{"formula": "orthorhombic indium vanadate", "case": "Mo dopant on a vanadium site", "xc": "HSE", "remark": "further charges may be stable", "transition level above valence band (+1/0) [eV]": 3.97, "transition level below conduction band (+1/0) [eV]": 0.74}
{"formula": "Sb2AsS2", "sg": "C2/m, #12", "case": "As-site vacancy", "xc": "r²SCAN+rVV10 with HSE06 band edges", "transition level above valence band (+1/-1) [eV]": 0.52, "transition level below conduction band (+1/-1) [eV]": 0.12}
{"formula": "Cu2CoSc8(001) slab", "sg": "C2/m, #12", "case": "top layer Sc, then Sc and Cu", "xc": "r²SCAN", "work function [eV]": 3.38}
{"formula": "RbMgCO3F(10-10) slab", "sg": "P-62m, #189", "case": "top layer O, then Rb, from the bulk band edges", "xc": "r²SCAN", "electron affinity [eV]": 0.93}
{"formula": "Sc3Se4(201) slab", "sg": "C2/m, #12", "case": "top layer Se, then Sc", "xc": "r²SCAN", "outer atoms move out from slab middle (Se) [Å]": 0.00}
{"formula": "Sc0.25Gd1.75O3", "sg": "Ia-3, #206", "case": "statistically disordered mixed crystal", "xc": "r²SCAN", "formation energy [eV per atom]": -3.72}
{"formula": "Ag2CaSiSe4", "sg": "I222, #23", "case": "interstitial H atom, at the allowed chemical potentials that minimize its formation energy", "xc": "r²SCAN+rVV10 with HSE06 band edges", "formation energy with Fermi level at valence band top (charge 0) [eV]": 1.07, "formation energy with Fermi level at valence band top (charge -1) [eV]": 1.09}
{"formula": "SnGa4O7", "sg": "Pmn2_1, #31", "case": "interstitial H atom, at the allowed chemical potentials that minimize its formation energy", "xc": "r²SCAN with HSE06 band edges", "formation energy with Fermi level at valence band top (charge +1) [eV]": -1.50, "formation energy with Fermi level at valence band top (charge -1) [eV]": 4.60}